{"compound": "TaB2", "space_group": "No. 191", "system": "tungsten replacing tantalum (W(Ta))", "method": "optB86b-vdW on r²SCAN geometries", "remark": "not checked against measurements", "W impurity formation energy, referenced to bulk W and bulk Ta [eV]": 1.82}
{"compound": "TiN", "space_group": "No. 225", "system": "vanadium replacing titanium, Δμi ≤ 0 and vacancy E_f ≥ 0 as the only bounds on the rich limits, no limits from other compounds", "method": "optB86b-vdW on r²SCAN geometries", "remark": "not checked against measurements", "solution energy of V under Ti-rich conditions, relative to bulk V [eV]": 0.55, "solution energy of V under N-rich conditions, relative to bulk V [eV]": -1.97}
{"compound": "TiTaN2", "space_group": "No. 141", "system": "V_Ta–O complex, O next to 1 Ti and 2 Ta and 3 N, one Ti atom moved from its own site to a site of Ta, including the vacancy's formation, O taken from H2O with release of H2, removed Ta referred to the pure element", "method": "DFT (r2SCAN)", "remark": "not checked against measurements; the real crystal is probably full of vacancies, unlike this ideal one", "solution energy without ZPE correction [eV]": 1.63, "ZPE-corrected solution energy [eV]": 1.44}
{"compound": "Nb2N", "space_group": "No. 162", "system": "interstitial fluorine atom (F(i)), energetically preferred site, F with 4 Nb and 3 N neighbors, referenced to F2 gas", "method": "DFT (r2SCAN)", "remark": "not checked against measurements", "solution energy without ZPE correction [eV]": -0.87, "ZPE-corrected solution energy [eV]": -0.81}
{"compound": "RhSi", "space_group": "Pnma", "system": "Pd on Rh's site", "method": "DFT (r2SCAN)", "remark": "not checked against measurements", "Pd impurity formation energy, referenced to bulk Pd and bulk Rh [eV]": 0.53}
{"compound": "NbSi2", "space_group": "No. 180", "system": "V_Si–O complex, oxygen uptake from gaseous O2 at a site bordered by 1 Si, counting the cost of creating the vacancy by moving one Si to its elemental phase", "method": "PBEsol on rescaled r²SCAN geometries", "remark": "not checked against measurements", "solution energy without ZPE correction [eV]": 0.71, "energy of dissolution (r2SCAN ZPVE included) [eV]": 0.74}
{"compound": "TaN", "space_group": "No. 189", "system": "manganese replacing nitrogen (Mn(N)), Δμi ≤ 0 and vacancy E_f ≥ 0 as the only bounds on the rich limits, no limits from other compounds", "method": "PBEsol on r²SCAN geometries", "remark": "not checked against measurements; may not be converged with the cell's size", "solution energy of Mn under Ta-rich conditions, relative to bulk Mn [eV]": 4.21, "solution energy of Mn under N-rich conditions, relative to bulk Mn [eV]": 6.90}
{"compound": "Ta2AlC", "space_group": "P63/mmc", "system": "Zr on Al's site", "method": "RPBE on r²SCAN geometries", "remark": "not checked against measurements", "Zr impurity formation energy, referenced to bulk Zr and bulk Al [eV]": 0.79}
{"compound": "Ti2N", "space_group": "P42/mnm", "system": "P trapped at a vacancy of N, P next to 6 Ti, including the vacancy's formation, P taken from PH3 with release of H2, removed N referred to the pure element", "method": "DFT (r2SCAN)", "remark": "not checked against measurements", "solution energy without ZPE correction [eV]": 3.18, "ZPE-corrected solution energy [eV]": 3.02}
{"compound": "RuTi", "space_group": "No. 221", "system": "silicon replacing titanium (Si(Ti))", "method": "DFT (r2SCAN)", "remark": "not checked against measurements", "Si impurity formation energy, referenced to bulk Si and bulk Ti [eV]": -0.16}
{"compound": "TiSi", "space_group": "No. 62", "system": "niobium replacing titanium (Nb(Ti))", "method": "PBEsol on r²SCAN geometries", "remark": "not checked against measurements", "Nb impurity formation energy, referenced to bulk Nb and bulk Ti [eV]": 0.29}
{"compound": "Mo3Al", "space_group": "No. 223", "system": "niobium replacing molybdenum (Nb(Mo)), Δμi ≤ 0 and vacancy E_f ≥ 0 as the only bounds on the rich limits, no limits from other compounds", "method": "DFT (r2SCAN)", "remark": "not checked against measurements", "solution energy of Nb under Mo-rich conditions, relative to bulk Nb [eV]": -0.19, "solution energy of Nb under Al-rich conditions, relative to bulk Nb [eV]": -0.53}
{"compound": "Ta5N6", "space_group": "No. 193", "system": "chromium replacing tantalum (Cr(Ta)), most favorable crystallographically distinct site", "method": "optB86b-vdW on r²SCAN geometries", "remark": "not checked against measurements", "Cr impurity formation energy, referenced to bulk Cr and bulk Ta [eV]": 0.88}
{"compound": "HfN", "space_group": "No. 225", "system": "V_N–P complex, P neighboring 6 Hf, incl. N vacancy formation, μ_P from PH3 with H2 as product, μ_N from pure N", "method": "RPBE on rescaled r²SCAN geometries", "remark": "not checked against measurements", "solution energy without ZPE correction [eV]": 3.11, "energy of dissolution (r2SCAN ZPVE included) [eV]": 2.97}
{"compound": "Ta4N5", "space_group": "No. 87", "system": "zirconium replacing tantalum (Zr(Ta))", "method": "PBEsol on r²SCAN geometries", "remark": "not checked against measurements", "Zr impurity formation energy, referenced to bulk Zr and bulk Ta [eV]": -1.09}
{"compound": "MoSi2", "space_group": "No. 139", "system": "V_Mo–P complex, P adjacent to 7 Si and 1 Mo, including the cost of creating the Mo vacancy, relative to gas-phase P2 and pure molybdenum", "method": "RPBE on rescaled r²SCAN geometries", "remark": "not checked against measurements; vacancy energies converge slowly with the cell's size in this crystal", "solution energy without ZPE correction [eV]": 4.57, "energy of dissolution (r2SCAN ZPVE included) [eV]": 4.61}
{"compound": "HfB2", "space_group": "P6/mmm", "system": "K on Hf's site", "method": "RPBE on r²SCAN geometries", "remark": "not checked against measurements; may not be converged with the cell's size", "K impurity formation energy, referenced to bulk K and bulk Hf [eV]": 7.25}
{"compound": "Ti2AlC", "space_group": "No. 194", "system": "platinum replacing titanium (Pt(Ti))", "method": "PBEsol on r²SCAN geometries", "remark": "not checked against measurements", "Pt impurity formation energy, referenced to bulk Pt and bulk Ti [eV]": 1.60}
{"compound": "Mo2C", "space_group": "No. 60", "system": "iridium replacing molybdenum (Ir(Mo))", "method": "RPBE on r²SCAN geometries", "remark": "not checked against measurements", "Ir impurity formation energy, referenced to bulk Ir and bulk Mo [eV]": 1.19}
{"compound": "an extra Ca atom in hydrogenated amorphous silicon carbonitride (SiCN:H) with 21% H", "system": "charge +2, Fermi level at mid-gap, mean over cells' lowest sites", "method": "DD-PBE0 on r²SCAN geometries", "remark": "not checked against measurements; the glass is a bond-switching model; the guest binds to a flaw of the glass in some cells; the glass settled further in some cells", "dissolution energy with respect to a free Ca atom [eV]": -3.76}
{"compound": "TiSi2O6 in the amorphous state", "system": "one He atom, lowest-energy interstitial site of one cell, centre 3.2 Å from the nearest pristine host atom, shortest contact with the host He···O 3.20 Å", "method": "PBE0-D3(BJ) on r²SCAN+rVV10 geometries", "remark": "not checked against measurements; a learned potential made the glass", "incorporation energy relative to the isolated gas species (negative if bound) [eV]": -0.06}
{"compound": "Hf", "space_group": "No. 194", "system": "substitutional lithium dopant (Li(Hf))", "method": "PBEsol on r²SCAN geometries", "remark": "not checked against measurements", "Li defect formation energy (reference: elemental bulk Li) [eV]": 0.78}
{"compound": "TaC", "space_group": "Fm-3m", "system": "Br trapped at a vacancy of C, Br next to 6 Ta and 12 C, including the vacancy's formation, Br taken from HBr with release of H2, removed C referred to the pure element", "method": "RPBE on rescaled r²SCAN geometries", "remark": "not checked against measurements", "solution energy without ZPE correction [eV]": 6.26, "energy of dissolution (r2SCAN ZPVE included) [eV]": 6.28}
{"compound": "Ru2Al3", "space_group": "I4/mmm", "system": "Mo on Ru's site, rich limits set by the pure elements or spontaneous vacancies, ignoring other compounds", "method": "DFT (r2SCAN)", "remark": "not checked against measurements", "solution energy of Mo under Ru-rich conditions, relative to bulk Mo [eV]": 2.06, "solution energy of Mo under Al-rich conditions, relative to bulk Mo [eV]": 0.15}
{"compound": "CoAl", "space_group": "Pm-3m", "system": "interstitial P, most stable site, P taken from PH3 with release of H2", "method": "r²SCAN+rVV10 on rescaled r²SCAN geometries", "remark": "not checked against measurements; run without spin, though r2SCAN would give the crystal moments; the small cell strains the interstitial, raising its energy", "solution energy without ZPE correction [eV]": 6.23, "energy of dissolution (r2SCAN ZPVE included) [eV]": 6.07}
{"compound": "Ni3Si", "space_group": "Pm-3m", "system": "Bi on Ni's site", "method": "DFT (r2SCAN)", "remark": "not checked against measurements", "Bi impurity formation energy, referenced to bulk Bi and bulk Ni [eV]": 4.36}
{"compound": "PtAl2", "space_group": "No. 225", "system": "magnesium replacing aluminum (Mg(Al))", "method": "optB86b-vdW on r²SCAN geometries", "remark": "not checked against measurements", "Mg impurity formation energy, referenced to bulk Mg and bulk Al [eV]": 0.46}
{"compound": "ZrSi2", "space_group": "Cmcm", "system": "Os on Si's site, the lowest of the inequivalent sites, rich limits set by the pure elements or spontaneous vacancies, ignoring other compounds", "method": "RPBE on r²SCAN geometries", "remark": "not checked against measurements", "solution energy of Os under Zr-rich conditions, relative to bulk Os [eV]": 0.39, "solution energy of Os under Si-rich conditions, relative to bulk Os [eV]": 1.22}
{"compound": "MoP", "space_group": "No. 187", "system": "zirconium replacing molybdenum (Zr(Mo)), Δμi ≤ 0 and vacancy E_f ≥ 0 as the only bounds on the rich limits, no limits from other compounds", "method": "DFT (r2SCAN)", "remark": "not checked against measurements", "solution energy of Zr under Mo-rich conditions, relative to bulk Zr [eV]": -0.74, "solution energy of Zr under P-rich conditions, relative to bulk Zr [eV]": -2.16}
{"compound": "MoC", "space_group": "No. 187", "system": "platinum replacing carbon (Pt(C))", "method": "PBEsol on r²SCAN geometries", "remark": "not checked against measurements", "Pt impurity formation energy, referenced to bulk Pt and diamond [eV]": 7.09}
{"compound": "GeS2 in the amorphous state", "system": "one NH3 molecule, lowest-energy interstitial site of one cell, centre 2.07 Å from the nearest pristine host atom, shortest contact with the host N···Ge 1.98 Å", "method": "PBE0-D3(BJ) on r²SCAN+rVV10 geometries", "remark": "not checked against measurements; a learned potential made the glass; bonds of the glass change", "incorporation energy relative to the isolated gas species (negative if bound) [eV]": -1.37}
{"compound": "silicon-rich amorphous SiN:H network in which H makes up 13% of the atoms (Si52N56H16 cell)", "system": "one HF molecule, lowest-energy interstitial site of one cell, centre 2.32 Å from the nearest pristine host atom, shortest contact with the host H···N 1.67 Å", "method": "r²SCAN+rVV10", "remark": "not checked against measurements; the glass is a bond-switching model; for the intact gas, which may also react with the glass", "incorporation energy relative to the isolated gas species (negative if bound) [eV]": -0.73, "E_sol(with ZPE) − E_sol(without ZPE) [eV]": 0.06}